orthorhombic Rb₂O₂H₂SeCl₄ in Cmc2₁ | r2SCAN | powder d: 1.58 pm/V | largest d with pump and harmonic polarised alike: 2.06 pm/V | Miller ratio: 0.197 pm/V